Calculated properties

DFT-r2SCAN gives ScNi4Pb [F-43m] a density of 9.80 g/cc, an energy relative to the most stable decomposition products of 35 meV/atom, a cohesive energy E_c of 4.48 eV/atom and a DOS at the Fermi level of 0.78 per eV per atom.
r²SCAN+rVV10 gives Na2FeF4 [Cmmm] a density of 3.08 g/cc, an energy relative to the most stable decomposition products of 74 meV/atom and a cohesive energy E_c of 4.23 eV/atom.
r²SCAN+D4 gives C2H7As [P-1, triclinic] a density of 1.73 g/cc.
r²SCAN+rVV10 gives CuBe3S4 [R3m, rhombohedral] a density of 3.03 g/cc, a cohesive energy E_c of 4.48 eV/atom and a DOS at the Fermi level of 0.227 per eV per atom.
DFT-r2SCAN gives KMn2CuP2 [P4/nmm, tetragonal] a density of 4.10 g/cc, an energy relative to the most stable decomposition products of -19 meV/atom and a cohesive energy E_c of 3.51 eV/atom.
DFT-r2SCAN gives Ho2SeS2 [C2, monoclinic] a density of 6.06 g/cc and an energy relative to the most stable decomposition products of 33 meV/atom.
DFT-r2SCAN gives Mn2Au2Al [I4/mmm, tetragonal] a density of 11.16 g/cc, an energy relative to the most stable decomposition products of 73 meV/atom, a cohesive energy E_c of 3.69 eV/atom and a DOS at the Fermi level of 0.27 per eV per atom.
r²SCAN+rVV10 gives Fe2O2Br [Immm, orthorhombic] a density of 4.97 g/cc, an energy relative to the most stable decomposition products of 136 meV/atom, a cohesive energy E_c of 4.65 eV/atom and a DOS at the Fermi level of 1.48 per eV per atom.
DFT-r2SCAN gives Pr7Ir2Sb2P4 [P-3m1, trigonal] a density of 7.03 g/cc.
As measured, Ag2CO3 (monoclinic, P21/m) has a density of 6.077 g/cm³ (293 K). optB86b-vdW gives Ag2CO3 [Cmcm] a density of 5.85 g/cc and an energy relative to the most stable decomposition products of 29 meV/atom.
DFT-PBE gives Ag2TeO4 [Fddd] a density of 5.67 g/cc and a cohesive energy E_c of 3.31 eV/atom.
DFT-PBE gives Y3Co4 [Cmcm, orthorhombic] a density of 6.47 g/cc, an energy relative to the most stable decomposition products of 1 meV/atom, a cohesive energy E_c of 4.86 eV/atom and a DOS at the Fermi level of 0.83 per eV per atom.
r²SCAN+rVV10 predicts that phosphorus oxynitride (PON) [Pca2_1, orthorhombic] has a density of 2.92 g/cc, an energy relative to the most stable decomposition products of 232 meV/atom and a cohesive energy E_c of 4.82 eV/atom.
DFT-r2SCAN predicts that Er3Ni2Al2Si2 [Amm2, orthorhombic] has a density of 7.17 g/cc, an energy relative to the most stable decomposition products of 118 meV/atom and a DOS at the Fermi level of 0.57 per eV per atom.
r²SCAN+rVV10 gives Lu2SI2 [R-3m] a density of 7.61 g/cc, an energy relative to the most stable decomposition products of -23 meV/atom, a cohesive energy E_c of 4.72 eV/atom and a DOS at the Fermi level of 0.22 per eV per atom.
DFT-r2SCAN gives Ca2SbF4 [P-3m1, trigonal] a density of 3.88 g/cc, an energy relative to the most stable decomposition products of 42 meV/atom and a cohesive energy E_c of 5.06 eV/atom.